Simulation summary

DFT (r2SCAN) run on PdTl (P6/mmm) finished: ρ(300 K) for 8 nm × 8 nm wire from r2SCAN = 15.3 micro-ohm cm
DFT (r2SCAN) run on La3AsBr3 (Pm-3m) finished: ρ(300 K) for 8 nm × 8 nm wire from r2SCAN = 56.7 micro-ohm cm
DFT (r2SCAN) run on tetragonal SrMg2Zn2 (I4/mmm) finished: ρ(300 K) for 8 nm × 8 nm wire from r2SCAN = 18.9 micro-ohm cm
DFT (r2SCAN) run on CsCl-type LaIn (Pm-3m) finished: ρ(300 K) for 8 nm × 8 nm wire from r2SCAN = 86.9 micro-ohm cm
DFT (r2SCAN) run on LaPt2Be2C (I4/mmm) finished: ρ(300 K) for 8 nm × 8 nm wire from r2SCAN = 18.7 micro-ohm cm
DFT (r2SCAN) run on ZrNiAl5 (P4/mmm) finished: ρ(300 K) for 8 nm × 8 nm wire from r2SCAN = 28.9 micro-ohm cm
DFT (r2SCAN) run on L12 TiPd3 (Pm-3m) finished: ρ(300 K) for 8 nm × 8 nm wire from r2SCAN = 53.5 micro-ohm cm
DFT (r2SCAN) run on LaBr (P63/mmc) finished: ρ(300 K) for 8 nm × 8 nm wire from r2SCAN = 29.4 micro-ohm cm
DFT (r2SCAN) run on tetragonal SrLaOs2N4 (P4/mmm) finished: ρ(300 K) for 8 nm × 8 nm wire from r2SCAN = 10.8 micro-ohm cm
DFT (r2SCAN) run on LaGaAl (P-6m2) finished: ρ(300 K) for 8 nm × 8 nm wire from r2SCAN = 53.2 micro-ohm cm
DFT (r2SCAN) run on rhombohedral PtAlO2 (R-3m) finished: ρ(300 K) for 8 nm × 8 nm wire from r2SCAN = 9.7 micro-ohm cm
DFT (r2SCAN) run on rhombohedral Na2Ti5C3O4 (R-3m) finished: ρ(300 K) for 8 nm × 8 nm wire from r2SCAN = 24.9 micro-ohm cm
DFT (r2SCAN) run on tetragonal SrPdH2 (P4/mbm) finished: ρ(300 K) for 8 nm × 8 nm wire from r2SCAN = 36.6 micro-ohm cm
DFT (r2SCAN) run on tetragonal Pd2CuIn (I4/mmm) finished: ρ(300 K) for 8 nm × 8 nm wire from r2SCAN = 12.8 micro-ohm cm
DFT (r2SCAN) run on tetragonal ZrNi2Al5 (I4/mmm) finished: ρ(300 K) for 8 nm × 8 nm wire from r2SCAN = 26.2 micro-ohm cm
DFT (r2SCAN) run on Ta3ReTc2 (P-3m1) finished: ρ(300 K) for 8 nm × 8 nm wire from r2SCAN = 22.7 micro-ohm cm